Calculated properties

When In₂Au₂Sn (P3̄m1, trigonal) is calculated with MACE-MPA-0 (machine-learned potential) (remark: without LO-TO splitting), the highest phonon wavenumber at q = 0 (without LO–TO splitting) is 121 cm^-1.